Calculated properties

harmonic transition-state theory on rev-vdW-DF2 gives the reaction Al(EtCp)* → Al* + (EtCp)* on Al-terminated NiAl(100) (remark: this method missed its lab check on barriers; the barrier may be far too high, as the path may not begin at the reactant's lowest pose) a log₁₀(k_−1/s⁻¹), reverse step, per site with θ = 1 for each reacting adsorbate, T = 300 °C of -0.5 and a base-10 logarithm of the reactive sticking coefficient at 300 °C of 0.0.
harmonic transition-state theory on RPBE//rev-vdW-DF2 gives the formation of acac* and Si(CH3)3* from Si(CH3)3(OC(CH3)(CHC(CH3)(O)))* on the (0001) surface of cobalt (acac: acetylacetonate) a log₁₀(k_−1/s⁻¹), reverse step, per site with θ = 1 for each reacting adsorbate, T = 300 °C of 0.2 and a base-10 logarithm of the reactive sticking coefficient at 300 °C of -27.0.
harmonic transition-state theory on RPBE//rev-vdW-DF2 predicts that the dissociation of SiHCl3* into SiHCl2* and Cl* on the Si-terminated (112) surface of tetragonal WSi2 precovered with 14.5 Si/nm² (1.24 nm² cell) (remark: the surface itself rearranges; an adsorbed state may be short-lived; the search may have missed a lower arrangement of the layer; the saddle is mainly another motion than the bond's breaking) has a log₁₀(k_−1/s⁻¹), reverse step, per site with θ = 1 for each reacting adsorbate, T = 300 °C of -3.7.
harmonic transition-state theory on RPBE//rev-vdW-DF2 predicts that dissociation of adsorbed SiH2I2 into SiH2I* and I* on Si-terminated CoSi2(111) bearing 3.6 CO per nm² (1.12 nm² cell) has a log₁₀(k_−1/s⁻¹), reverse step, per site with θ = 1 for each reacting adsorbate, T = 300 °C of 5.6.
harmonic transition-state theory on r2SCAN+rVV10//rev-vdW-DF2 predicts that the reaction cyclo[CCHCHCHCHCH]* → cyclo[CCCHCHCHCH]* + H* on Ru/Si-terminated CsCl-type RuSi(110) precovered with 12.3 Si per nm² (0.97 nm² cell) (remark: the same calculation in rev-vdW-DF2 missed its lab check on clean surfaces' barriers; the barrier may be too high, as the path starts above the reactants' lowest state; the surface itself rearranges) has a log₁₀(k_−1/s⁻¹), reverse step, per site with θ = 1 for each reacting adsorbate, T = 300 °C of 0.7.
harmonic transition-state theory on RPBE//rev-vdW-DF2 gives the reaction Ru(C6H6)(chd)* + O* → Ru(cyclo[CCHCHCHCHCH])(chd)* + OH* on Ru(10-11) (chd: 1,3-cyclohexadiene) (remark: an adsorbate's ring lies on the surface, and has nearly left its metal) a log₁₀(k_−1/s⁻¹), reverse step, per site with θ = 1 for each reacting adsorbate, T = 300 °C of -11.9.
harmonic transition-state theory on rev-vdW-DF2 predicts that CNH2* → NH2* + C* on Si/Ti-terminated Ti5Si3(0001) (remark: this method missed its lab check on barriers; the program warned about an electronic state; an adsorbed atom has sunk below the surface; a lower path, on which other bonds change too, may exist) has a log₁₀(k_−1/s⁻¹), reverse step, per site with θ = 1 for each reacting adsorbate, T = 300 °C of -25.5.
harmonic transition-state theory on RPBE//rev-vdW-DF2 gives the reaction Rh(cyclo[CH2CHCHCHCHCH])(MeCp)* → Rh(MeCp)* + cyclo[CH2CHCHCHCHCH]* on Rh(100) (remark: a ligand is bound by another atom than usual; an adsorbate's ring lies on the surface, and has nearly left its metal; the barrier may be too low, as DFT didn't follow the whole path) a log₁₀(k_−1/s⁻¹), reverse step, per site with θ = 1 for each reacting adsorbate, T = 300 °C of 4.8.
harmonic transition-state theory on optB88-vdW//rev-vdW-DF2 predicts that the reaction Al(C2H5)2* + RuF5* → Al(C2H5)2F* + RuF4* on Al/Ru-terminated RuAl(110) (remark: the same calculation in rev-vdW-DF2 missed its lab check on barriers; no saddle was found on the path; further bonds break past the saddle) has a log₁₀(k_−1/s⁻¹), reverse step, per site with θ = 1 for each reacting adsorbate, T = 300 °C of -0.6.
harmonic transition-state theory on RPBE//rev-vdW-DF2 predicts that the decomposition of adsorbed HCN to adsorbed CH and adsorbed N on silicon-terminated NbSi2(10-12) with 3.9 preadsorbed silicon atoms per square nanometer (1.53 nm² cell) (remark: the surface itself rearranges; an adsorbed state may be short-lived; the search may have missed a lower arrangement of the layer) has a log₁₀(k_−1/s⁻¹), reverse step, per site with θ = 1 for each reacting adsorbate, T = 300 °C of -5.5.
harmonic transition-state theory on r2SCAN+rVV10//rev-vdW-DF2 gives AlH(CH3)2* → AlH(CH3)* + CH3* on the Al/Co-terminated CoAl(110) surface with 14.3 preadsorbed Al atoms/nm² (0.91 nm² cell) (remark: the same calculation in rev-vdW-DF2 missed its lab check on clean surfaces' barriers; the slab's lower magnetic state isn't used) a log₁₀(k_−1/s⁻¹), reverse step, per site with θ = 1 for each reacting adsorbate, T = 300 °C of 7.0 and a base-10 logarithm of the reactive sticking coefficient at 300 °C of 0.0.
harmonic transition-state theory on RPBE//rev-vdW-DF2 gives dissociation of H from adsorbed BH2OC(CF3)(CHC(CF3)(O)), leaving BHOC(CF3)(CHC(CF3)(O))* with H* also adsorbed, at Ir(111) (remark: the path may not begin at the reactant's pose; no saddle was found on the path) a log₁₀(k_−1/s⁻¹), reverse step, per site with θ = 1 for each reacting adsorbate, T = 300 °C of 10.3 and a base-10 logarithm of the reactive sticking coefficient at 300 °C of -5.8.